Formula & Case & Functional & Remark & Initial-state O 1s binding-energy shift (relative to its element's mean in the defect-free film) [eV] & Initial-state O 1s binding-energy shift (relative to the same atom without the defect) [eV] \\
\hline
Ga-Zn-O in the amorphous phase (Ga:Zn at. ratio 2:1) & O atom (bonded to 2 Ga and 1 Zn; 3.38 Å from the defect) at interstitial H (charge +1; as a hydroxyl; nearest metals Ga at 2.2 Å, Ga at 2.4 Å, Ga at 2.6 Å, Ga at 3.1 Å and Zn at 3.3 Å) & r2SCAN & not checked against measurements; a learned potential made the glass; without the cell's charged background, about 0.2 eV higher per unit of positive charge; with the core hole its sign may differ & 0.10 & -0.02 \\